According to revTPSS, Ta3CrC2 (P63/mmc) has a DOS near EF (about ±0.4 eV) of 0.566 states/eV per atom. At the PBE+D3(BJ) level, NbMoS4 (P-3m1) (+1.6% biaxial strain in the (0001) plane) (remark: doubtful: the average over energy may be far from the value at the Fermi level itself, and can even change the other way) shows a DOS near EF (about ±0.4 eV) of 0.357 states/eV per atom.